Calculated properties

## CrFeIr2 [P2/m], 2 + 2 superlattice
TM results
remark: doubtful: it includes the strain energy of another functional's geometry
enthalpy of formation: -0.1 eV per atom

## Ba2Ca2SeSTe2 [P-1], 2 + 2 superlattice
DFT (LDA) results
remark: doubtful: it includes the strain energy of another functional's geometry
enthalpy of formation: -2.0 eV per atom

## tetragonal Pt4Ag2InGa [P4/mmm, no. 123], (1,1) superlattice
DFT (r2SCAN) results
theoretical density: 15.18 g/cm³
average nearest-neighbor distance ⟨dNN⟩: 2.747 angstrom
unit cell dimension a: 2.943 angstrom
c lattice constant: 14.91 angstrom
mean separation ⟨d⟩ between gallium and its 12 closest neighbors: 2.719 angstrom
mean separation ⟨d⟩ between indium and its 12 closest neighbors: 2.848 angstrom

## Hg2BiSbAs2 [Pc], 2 + 2 superlattice
OFR2 results
calculated bandgap: 0.0 eV

## SrAuBi [P63mc]
WC results
remark: doubtful: it includes the strain energy of another functional's geometry
enthalpy of formation: -0.7 eV per atom

## monoclinic SbAs5 [Cm, no. 8]
DFT (r2SCAN) results
D(E) averaged from about 0.4 eV below to about 0.4 eV above EF: 0.137 states/eV per atom

## tetragonal GePbC [I4_1md, no. 109]
MS-B86bl results
remark: doubtful: the cell's symmetry or starting geometry may have kept it from a lower structure
D(E) averaged from about 0.4 eV below to about 0.4 eV above EF: 0.439 states/eV per atom

## rhombohedral Hf3Zr3PtPd [R3, no. 146], (1,1) superlattice
optB86b-vdW results
D(E) averaged from about 0.4 eV below to about 0.4 eV above EF: 1.114 states/eV per atom

## trigonal InGaAs2 [P3m1, no. 156], (1,1) superlattice
DFT (r2SCAN) results
Debye temperature ΘD from the average sound velocity: 282.7 K

## orthorhombic KGaOS [Pmm2, no. 25]
DFT (r2SCAN) results
cell volume per atom: 20 Å^3/atom

## Cs2AuCuTeSe [C2/m], 2 + 2 superlattice
DFT-PBEsol results
Hill shear modulus: 5.23 GPa
VRH Young's modulus: 13.96 GPa
isotropic Poisson ratio (VRH): 0.335
polycrystalline longitudinal elastic wave velocity vl: 2.019 km/s
polycrystalline shear wave velocity: 1.006 km/s
Debye temperature ΘD from the average sound velocity: 98.88 K

## trigonal PdTeSe [P-3m1, no. 164], (4,4) superlattice
r²SCAN+D3(BJ) results
D(E) averaged from about 0.4 eV below to about 0.4 eV above EF: 0.416 states/eV per atom